Formula	Space group	Case	Theory	Remark	Cell volume per atom [Å³ per atom]
ordered PbZr0.5Ti0.5O3	Pm, No. 6	-	MACE-MPA-0 (machine-learned potential)	doubtful: it relaxed to a cell whose proportions differ from the given one's by over 8%	17.9
NbTlBa2O6	Fm-3m, No. 225	-	SCAN+rVV10	-	14.8
Y2CBr2	R-3m, No. 166	-	HSE06+D3	-	23.9
PtAg3	Pm-3m	at 2 GPa	DFT (LDA)	-	15.4